Computed values

* F7 Pu1 Tl3 (Cm): r²SCAN+U net magnetic moment μ 0.36 Bohr magnetons per atom
* La4RhSi3 (Pmm2): DFT-r2SCAN net magnetic moment μ 0.14 Bohr magnetons per atom